Calculated properties

Formula  System  Theory  Maximum force opposing ejection of the W atom [eV/Å]  Vertical rise Δz of W at maximum force [Å]  Polar angle of the outgoing velocity as the W comes free [deg]  E<sub>∥</sub> of W as it clears the surface [eV]  Instantaneous kinetic energy of the substrate atoms as the W breaks clear [eV]  Maximum atomic displacement in the slab as the W atom clears the surface [Å]
H-modified W(110) (3.5 H nm⁻² added to the bare surface)  recoil ejection of W from the surface, kick along the outward normal to W, 10 W-W and 1 W-H bonds to the surface, 1.06 Å below the highest atom, 0.85 nm² cell at 0 K, one trajectory at 11.21 eV recoil  r2SCAN molecular dynamics  3.96  1.58  14  0.04  0.46  0.32